Relaxed structures from a DFT study of interstitial Ni at the As core of the Frank partial of vacancy type in GaAs (F-43m)

They can include metastable forms and reference structures, such as a clean host or a free molecule. Learned potentials proposed many of the starting structures, and made any amorphous part.

The defect in the dipole's cell (As308Ga308Ni, charge +2, net moment 1 μB), relaxed in r2SCAN:
617
Lattice="21.3215 -21.2769 -1.8854 20.0624 21.2769 1.9412 0 0 16.0337" pbc="T T T"
As 23.973 -11.881 0.047
Ga 26.289 -11.046 0.027
As 26.29 -8.587 0.032
Ga 28.531 -7.608 0.008
As 33.064 -7.424 0.039
Ga 7.859 -6.664 0.039
As 28.504 -5.201 0.022
Ga 24.006 -4.548 0.041
As 7.898 -4.2 0.025
Ga 30.55 -3.879 0.035
Ga 10.263 -3.66 -0.044
Ga 3.349 -2.972 0.025
As 24.101 -2.114 0.04
Ga 29.535 -1.693 0.037
Ga 26.362 -1.222 0.022
As 3.491 -0.487 0.035
As 37.712 -0.353 0.046
As 19.111 -18.345 0.088
Ga 21.498 -17.584 0.089
As 21.591 -15.122 0.068
Ga 23.948 -14.344 0.054
Ga 16.952 -14.108 0.074
As 17.004 -11.642 0.068
Ga 19.35 -10.955 0.062
Ga 12.434 -10.417 0.075
As 19.378 -8.504 0.061
As 12.446 -7.962 0.085
Ga 21.7 -7.761 0.051
Ga 14.815 -7.402 0.057
Ga 35.276 -6.244 0.056
As 21.705 -5.314 0.053
As 14.843 -4.967 0.059
Ga 17.191 -4.339 0.065
As 35.279 -3.723 0.051
Ga 37.641 -2.847 0.055
As 17.246 -1.918 0.088
Ga 19.562 -1.177 0.068
Ga 12.655 -0.729 0.083
As 12.704 1.6 0.874
As 7.396 6.162 1.924
Ga 9.456 7.635 1.851
As 9.515 10.088 1.89
Ga 11.682 11.371 1.927
Ga 27.476 -14.304 2.024
As 27.48 -11.795 2.036
Ga 29.67 -10.589 2.032
As 29.752 -8.132 2.039
Ga 25.149 -7.773 2.039
Ga 31.886 -6.763 2.049
As 25.147 -5.321 2.042
Ga 27.402 -4.385 2.026
As 31.882 -4.253 2.044
As 4.489 -3.859 2.029
Ga 6.873 -3.216 2.04
Ga 34.057 -2.922 2.049
As 27.724 -1.954 2.031
Ga 22.996 -1.252 2.049
As 7.134 -0.719 2.039
As 34.07 -0.302 2.04
Ga 4.8 0.297 2.017
Ga 38.953 0.454 2.049
Ga 31.879 0.991 2.029
As 22.989 1.176 2.046
Ga 25.297 1.951 2.031
As 4.982 2.803 1.999
As 32.161 3.473 2.02
Ga 7.405 3.557 1.983
Ga 34.547 4.027 2.022
As 25.304 4.358 2.023
Ga 27.652 4.921 2.019
Ga 20.837 5.303 2.028
As 34.657 6.512 2.011
As 27.728 7.354 2.004
As 14.119 7.71 1.951
As 20.851 7.74 1.997
Ga 30.11 7.854 2.006
Ga 23.167 8.476 1.997
Ga 16.37 8.613 1.978
As 30.126 10.31 1.996
As 23.188 10.916 1.982
As 16.32 11.049 1.957
Ga 25.528 11.591 1.987
Ga 18.627 11.876 1.968
As 25.556 14.035 1.974
As 18.64 14.329 1.956
Ga 20.979 15.102 1.965
As 21.041 17.56 1.955
As 22.687 -18.411 2.096
Ga 17.943 -17.494 2.091
As 25.132 -15.154 2.059
As 18.069 -15.016 2.078
Ga 20.43 -14.283 2.074
As 20.482 -11.819 2.065
As 13.55 -11.345 2.069
Ga 22.817 -11.052 2.053
Ga 15.903 -10.725 2.071
As 22.84 -8.593 2.052
As 15.922 -8.274 2.072
As 8.957 -7.582 2.051
Ga 18.271 -7.63 2.066
Ga 11.308 -6.983 2.06
As 18.292 -5.192 2.071
As 11.319 -4.499 2.061
Ga 20.608 -4.459 2.059
Ga 13.728 -4.143 2.071
As 20.687 -2.022 2.063
As 13.705 -1.744 2.083
Ga 16.084 -1.089 2.077
As 16.259 1.307 2.088
Ga 18.53 2.092 2.064
As 18.546 4.522 2.051
Ga 14.038 5.325 2.198
As 11.608 4.895 2.669
As 12.728 1.536 3.376
As 10.868 7.004 3.719
Ga 12.933 8.356 3.936
As 12.901 10.771 3.937
As 15.153 14.271 3.948
As 17.503 17.604 3.948
As 19.969 20.874 3.944
Ga 26.276 -11.048 4.043
As 26.28 -8.586 4.046
As 12.449 -7.949 4.042
Ga 28.502 -7.571 4.036
As 28.487 -5.174 4.042
Ga 24.009 -4.551 4.05
Ga 30.546 -3.875 4.047
Ga 3.348 -2.97 4.025
Ga 29.533 -1.69 4.022
Ga 26.363 -1.227 4.046
As 3.492 -0.485 3.997
Ga 1.158 0.393 3.992
As 30.538 0.499 4.038
Ga 35.363 0.517 4.036
As 26.399 1.153 4.045
Ga 15.052 2.127 4.016
As 8.544 2.596 4.032
As 35.622 3.046 4.03
Ga 3.758 3.645 3.983
As 28.74 4.115 4.042
As 21.918 4.449 4.041
Ga 31.13 4.472 4.037
Ga 24.227 5.19 4.043
As 31.215 6.93 4.016
Ga 33.582 7.472 4.018
As 24.276 7.618 4.002
As 17.456 7.789 3.999
Ga 26.618 8.268 3.987
Ga 19.752 8.591 4.005
As 26.644 10.701 3.985
As 19.754 11.036 3.979
Ga 29.019 11.236 3.998
Ga 15.149 11.802 3.96
Ga 22.08 11.792 3.984
As 22.116 14.245 3.972
Ga 24.467 14.949 3.98
Ga 17.473 15.139 3.958
Ga 19.872 18.399 3.955
As 19.112 -18.346 4.098
Ga 21.499 -17.587 4.1
As 21.59 -15.124 4.08
Ga 23.945 -14.347 4.068
Ga 16.951 -14.113 4.08
As 23.964 -11.883 4.06
As 17.004 -11.647 4.073
Ga 19.351 -10.957 4.07
Ga 12.441 -10.404 4.058
As 19.38 -8.506 4.068
Ga 21.703 -7.762 4.058
Ga 14.815 -7.383 4.083
As 33.07 -7.444 4.051
Ga 7.86 -6.657 4.059
Ga 35.277 -6.25 4.063
As 21.708 -5.316 4.061
As 14.837 -4.944 4.096
Ga 17.188 -4.331 4.075
As 7.899 -4.188 4.064
As 35.279 -3.727 4.051
Ga 37.639 -2.847 4.063
As 24.101 -2.116 4.055
As 17.242 -1.91 4.067
Ga 19.559 -1.171 4.057
Ga 12.687 -0.781 4.116
As 37.711 -0.353 4.051
Ga 8.241 0.084 4.132
As 19.56 1.261 4.094
Ga 21.862 2.016 4.05
As 15.21 4.515 4.122
Ga 17.469 5.36 4.061
Ga 10.265 -3.662 4.166
Ga 10.987 3.117 4.247
As 10.345 -1.237 4.803
Ga 28.616 1.825 4.799
Ga 9.546 7.372 5.824
As 9.592 9.91 5.843
As 7.358 6.15 5.9
Ga 11.683 11.34 5.941
Ga 27.494 -14.312 6.047
As 27.491 -11.804 6.037
Ga 29.709 -10.649 5.967
As 29.767 -8.174 6.01
Ga 31.884 -6.768 6.047
Ga 27.396 -4.372 6.048
As 4.466 -3.859 6.036
As 27.739 -1.946 6.048
As 34.129 -0.333 6.048
Ga 4.662 0.33 6.021
Ga 31.937 0.871 6.039
Ga 25.223 1.912 6.039
As 4.953 2.815 5.99
As 32.158 3.409 6.029
Ga 7.37 3.6 6.008
Ga 34.532 4.017 6.033
As 25.344 4.34 6.03
Ga 27.677 5.056 6.025
As 34.655 6.504 6.024
As 14.01 7.539 5.951
As 27.716 7.453 6.011
As 20.867 7.734 6.005
Ga 30.114 7.874 6.014
Ga 16.266 8.528 5.991
Ga 23.179 8.479 6.006
As 30.135 10.327 6.005
As 23.192 10.918 5.99
As 16.289 10.989 5.967
Ga 25.537 11.576 5.996
Ga 18.599 11.848 5.979
As 25.562 14.028 5.988
As 18.628 14.308 5.965
Ga 20.97 15.093 5.972
As 21.039 17.554 5.96
As 22.693 -18.411 6.108
Ga 17.941 -17.493 6.098
As 25.142 -15.153 6.072
As 18.067 -15.014 6.087
Ga 20.428 -14.282 6.083
As 20.48 -11.818 6.075
As 13.54 -11.324 6.075
Ga 22.813 -11.05 6.065
Ga 15.903 -10.738 6.077
As 22.838 -8.591 6.064
As 15.924 -8.292 6.075
Ga 25.145 -7.771 6.052
As 8.976 -7.588 6.059
Ga 18.269 -7.633 6.073
Ga 11.36 -7.103 6.072
As 25.145 -5.318 6.055
As 18.287 -5.197 6.077
As 11.408 -4.673 6.077
Ga 20.602 -4.465 6.066
As 31.883 -4.253 6.05
Ga 13.738 -4.007 6.093
Ga 6.832 -3.181 6.058
Ga 34.072 -2.941 6.056
As 20.657 -2.029 6.07
As 13.847 -1.554 6.127
Ga 22.971 -1.262 6.056
Ga 16.2 -1.033 6.085
As 6.92 -0.647 6.073
Ga 38.96 0.451 6.057
As 22.942 1.165 6.052
As 16.047 1.371 6.129
Ga 18.386 2.111 6.08
As 18.523 4.536 6.085
Ga 13.902 5.089 6.085
Ga 20.824 5.293 6.051
As 12.113 3.431 6.367
As 10.377 -1.197 7.332
Ga 28.617 1.826 7.272
As 10.714 6.869 7.852
Ga 12.836 8.217 7.944
As 12.877 10.677 7.941
Ga 26.288 -11.049 8.047
Ga 28.527 -7.605 8.025
As 28.5 -5.198 8.04
As 7.913 -4.184 8.04
Ga 10.274 -3.629 7.977
Ga 3.351 -2.964 8.041
Ga 26.359 -1.221 8.04
As 3.495 -0.478 8.05
Ga 8.329 0.193 7.951
Ga 1.159 0.394 8.029
As 30.537 0.499 8.038
As 26.4 1.158 8.034
As 8.585 2.815 8.03
As 35.622 3.042 8.037
Ga 3.767 3.647 7.995
As 28.74 4.121 8.012
As 21.928 4.447 8.049
Ga 31.131 4.473 8.017
Ga 24.233 5.189 8.019
As 31.216 6.931 8.016
Ga 33.579 7.486 8.022
As 24.276 7.618 8.015
As 17.457 7.784 7.99
Ga 26.617 8.267 8.033
Ga 19.752 8.586 7.997
As 26.643 10.699 8.011
As 19.754 11.032 7.984
Ga 29.017 11.235 8.009
Ga 15.116 11.768 7.962
Ga 22.079 11.79 7.99
As 22.112 14.243 7.979
As 15.142 14.25 7.954
Ga 24.461 14.949 7.984
Ga 17.465 15.13 7.965
As 17.503 17.6 7.955
Ga 19.876 18.4 7.962
As 19.992 20.877 7.952
As 19.108 -18.345 8.104
Ga 21.494 -17.583 8.104
As 21.59 -15.121 8.087
Ga 23.947 -14.343 8.076
Ga 16.954 -14.108 8.091
As 23.971 -11.88 8.066
As 17.005 -11.643 8.085
Ga 19.35 -10.955 8.079
Ga 12.436 -10.414 8.091
As 26.289 -8.589 8.052
As 19.378 -8.504 8.078
As 12.447 -7.957 8.101
Ga 21.7 -7.76 8.069
Ga 14.814 -7.393 8.071
As 33.068 -7.445 8.053
Ga 7.866 -6.654 8.055
Ga 35.275 -6.254 8.07
As 21.704 -5.314 8.07
As 14.841 -4.956 8.071
Ga 24.004 -4.549 8.058
Ga 17.189 -4.33 8.082
Ga 30.547 -3.877 8.053
As 35.278 -3.731 8.067
Ga 37.638 -2.85 8.071
As 24.099 -2.114 8.058
As 17.238 -1.909 8.105
Ga 29.533 -1.691 8.054
Ga 19.556 -1.174 8.086
Ga 12.692 -0.595 8.104
As 37.71 -0.356 8.062
Ga 35.363 0.515 8.06
As 19.562 1.257 8.054
Ga 21.862 2.014 8.057
Ga 10.717 4.352 8.138
As 15.113 4.524 8.127
Ga 17.391 5.356 8.085
Ga 14.946 2.12 8.232
As 12.589 1.739 8.886
Ga 9.474 7.574 9.806
As 14.101 7.667 9.948
As 9.533 10.034 9.895
Ga 11.684 11.343 9.934
Ga 29.677 -10.605 10.023
As 29.754 -8.145 10.046
Ga 27.4 -4.383 10.043
As 4.501 -3.846 10.042
Ga 6.888 -3.186 10.04
As 27.722 -1.952 10.048
As 7.168 -0.671 10.023
Ga 4.808 0.305 10.028
Ga 31.879 0.991 10.046
Ga 25.296 1.952 10.048
As 4.964 2.808 10.015
As 32.162 3.472 10.037
Ga 7.362 3.602 10.01
Ga 34.548 4.026 10.039
As 25.305 4.358 10.042
Ga 27.653 4.921 10.037
Ga 20.828 5.304 10.048
As 7.367 6.179 9.954
As 34.658 6.512 10.027
As 27.73 7.355 10.021
As 20.852 7.741 10.013
Ga 30.111 7.853 10.022
Ga 23.167 8.478 10.014
Ga 16.348 8.594 9.985
As 30.129 10.31 10.013
As 23.191 10.92 9.998
As 16.312 11.033 9.971
Ga 25.531 11.597 10.003
Ga 18.619 11.869 9.983
As 25.563 14.044 9.991
As 18.638 14.323 9.972
Ga 20.979 15.102 9.981
As 21.043 17.561 9.972
As 22.679 -18.413 10.111
Ga 17.943 -17.494 10.108
As 25.129 -15.156 10.084
As 18.069 -15.016 10.096
Ga 20.43 -14.283 10.092
Ga 27.473 -14.306 10.059
As 20.482 -11.82 10.083
As 27.479 -11.798 10.059
As 13.55 -11.345 10.084
Ga 22.817 -11.052 10.072
Ga 15.904 -10.724 10.086
As 22.839 -8.593 10.07
As 15.922 -8.272 10.085
Ga 25.147 -7.773 10.057
As 8.961 -7.583 10.063
Ga 18.27 -7.627 10.082
Ga 11.31 -6.977 10.075
Ga 31.886 -6.77 10.056
As 25.145 -5.321 10.06
As 18.29 -5.189 10.086
As 11.322 -4.492 10.078
Ga 20.606 -4.458 10.076
As 31.883 -4.259 10.056
Ga 13.728 -4.12 10.078
Ga 34.057 -2.925 10.063
As 20.683 -2.02 10.08
As 13.696 -1.721 10.085
Ga 22.992 -1.251 10.066
Ga 16.075 -1.077 10.098
As 34.069 -0.303 10.056
Ga 38.95 0.453 10.063
As 22.988 1.176 10.061
As 16.249 1.317 10.107
Ga 18.519 2.095 10.08
As 18.535 4.524 10.067
Ga 13.994 5.275 10.147
As 11.571 4.755 10.53
As 12.729 1.495 11.409
As 10.864 6.891 11.678
Ga 12.908 8.293 11.929
As 12.895 10.724 11.946
Ga 28.506 -7.576 12.042
Ga 3.346 -2.973 12.037
Ga 29.533 -1.691 12.035
As 3.488 -0.489 12.001
Ga 1.155 0.391 12.003
Ga 15.027 2.115 12.038
As 8.531 2.575 12.032
As 35.622 3.045 12.047
Ga 3.744 3.643 12.002
As 31.216 6.93 12.032
Ga 33.583 7.471 12.034
As 24.276 7.619 12.018
As 17.448 7.785 12.007
Ga 26.618 8.269 12.003
Ga 19.746 8.589 12.017
As 26.645 10.702 12.001
As 19.753 11.035 11.993
Ga 29.021 11.236 12.012
Ga 15.138 11.782 11.972
Ga 22.08 11.794 11.999
As 22.12 14.249 11.987
As 15.149 14.257 11.962
Ga 24.473 14.958 11.996
Ga 17.469 15.132 11.973
As 17.501 17.599 11.963
Ga 19.869 18.396 11.97
As 19.965 20.873 11.957
As 19.112 -18.346 12.116
Ga 21.499 -17.588 12.119
As 21.589 -15.125 12.1
Ga 23.946 -14.349 12.091
Ga 16.951 -14.112 12.097
As 23.965 -11.884 12.079
As 17.003 -11.646 12.089
Ga 19.35 -10.956 12.087
Ga 26.276 -11.046 12.06
Ga 12.441 -10.405 12.072
As 26.281 -8.585 12.063
As 19.379 -8.506 12.084
As 12.449 -7.951 12.055
Ga 21.702 -7.762 12.076
Ga 14.814 -7.383 12.095
As 33.07 -7.447 12.058
Ga 7.858 -6.663 12.067
Ga 35.277 -6.25 12.073
As 21.707 -5.316 12.078
As 28.489 -5.179 12.054
As 14.836 -4.944 12.101
Ga 24.008 -4.55 12.066
Ga 17.187 -4.33 12.092
As 7.897 -4.196 12.063
Ga 30.547 -3.876 12.058
As 35.279 -3.728 12.065
Ga 37.64 -2.847 12.077
As 24.101 -2.116 12.071
As 17.238 -1.908 12.085
Ga 19.556 -1.17 12.075
Ga 26.363 -1.227 12.063
Ga 12.686 -0.8 12.144
As 37.711 -0.353 12.067
As 30.539 0.497 12.055
Ga 35.363 0.516 12.052
As 26.4 1.152 12.061
As 19.563 1.261 12.105
Ga 21.864 2.016 12.066
As 28.741 4.114 12.059
As 21.914 4.45 12.058
As 15.166 4.509 12.11
Ga 31.131 4.472 12.054
Ga 24.224 5.19 12.06
Ga 17.436 5.354 12.07
Ga 10.261 -3.671 12.184
Ga 8.239 0.068 12.15
Ga 10.975 3.088 12.199
As 10.339 -1.254 12.83
Ga 28.617 1.824 12.816
Ga 9.546 7.348 13.764
As 9.587 9.902 13.841
As 7.372 6.11 13.931
Ga 11.681 11.336 13.937
Ga 29.706 -10.649 13.971
As 29.769 -8.173 14.02
As 6.879 -0.719 14.045
Ga 4.646 0.312 14.031
As 4.941 2.798 14.001
As 32.159 3.408 14.046
Ga 7.364 3.537 14.009
Ga 34.533 4.017 14.05
As 25.345 4.34 14.045
Ga 27.677 5.056 14.04
As 34.655 6.504 14.041
As 14.01 7.546 13.969
As 27.715 7.453 14.027
As 20.862 7.733 14.018
Ga 30.114 7.873 14.03
Ga 16.273 8.531 14.002
Ga 23.175 8.477 14.02
As 30.135 10.326 14.021
As 23.19 10.916 14.006
As 16.289 10.991 13.984
Ga 25.535 11.573 14.01
Ga 18.6 11.847 13.993
As 25.559 14.024 14.002
As 18.627 14.308 13.98
Ga 20.97 15.092 13.986
As 21.037 17.553 13.974
As 22.697 -18.412 14.127
Ga 17.941 -17.493 14.116
As 25.152 -15.159 14.09
As 18.066 -15.014 14.104
Ga 20.426 -14.282 14.1
Ga 27.509 -14.318 14.064
As 20.48 -11.818 14.092
As 27.493 -11.809 14.052
As 13.539 -11.324 14.091
Ga 22.813 -11.049 14.082
Ga 15.901 -10.738 14.093
As 22.838 -8.59 14.08
As 15.923 -8.292 14.09
Ga 25.146 -7.768 14.068
As 8.971 -7.591 14.073
Ga 18.268 -7.635 14.089
Ga 11.357 -7.116 14.087
Ga 31.886 -6.767 14.056
As 25.146 -5.316 14.071
As 18.287 -5.199 14.092
As 11.406 -4.691 14.09
Ga 20.602 -4.465 14.082
Ga 27.4 -4.376 14.062
As 31.883 -4.252 14.063
Ga 13.74 -4.037 14.107
As 4.448 -3.88 14.05
Ga 6.812 -3.229 14.057
Ga 34.073 -2.94 14.071
As 20.659 -2.03 14.085
As 27.741 -1.949 14.062
As 13.849 -1.59 14.141
Ga 22.972 -1.262 14.073
Ga 16.198 -1.043 14.111
As 34.13 -0.333 14.065
Ga 38.961 0.451 14.073
Ga 31.938 0.87 14.056
As 22.944 1.164 14.068
As 16.064 1.365 14.131
Ga 25.224 1.911 14.055
Ga 18.4 2.109 14.093
As 18.505 4.536 14.095
Ga 13.962 5.096 14.128
Ga 20.812 5.293 14.064
As 12.066 3.507 14.319
Ga 28.617 1.826 15.289
As 10.326 -1.234 15.358
As 10.734 7.175 15.866
Ga 8.197 0.088 15.963
Ga 1.159 0.392 16.047
As 8.498 2.589 16.012
Ga 3.775 3.639 16.015
As 28.739 4.121 16.028
Ga 31.131 4.474 16.034
Ga 24.232 5.188 16.032
As 31.215 6.932 16.033
Ga 33.578 7.486 16.039
As 24.273 7.617 16.03
As 17.456 7.79 16.008
Ga 12.927 8.337 15.967
Ga 26.615 8.264 16.048
Ga 19.754 8.586 16.013
As 26.64 10.696 16.027
As 12.895 10.759 15.959
As 19.751 11.03 16
Ga 29.013 11.232 16.024
Ga 15.142 11.804 15.979
Ga 22.075 11.784 16.007
As 22.103 14.235 15.995
As 15.15 14.275 15.971
Ga 24.451 14.934 16
Ga 17.474 15.141 15.981
As 17.507 17.608 15.971
Ga 19.879 18.403 15.978
As 19.994 20.878 15.968
As 30.537 0.498 16.055
Ga 35.364 0.515 16.077
As 26.401 1.157 16.05
As 19.567 1.255 16.07
Ga 21.867 2.013 16.073
Ni 10.819 2.621 16.081
As 35.622 3.043 16.054
As 21.926 4.447 16.059
Ga 17.405 5.364 16.109
Ga 15.023 2.143 16.224
As 15.112 4.543 16.188
Ga 11.076 4.87 16.268
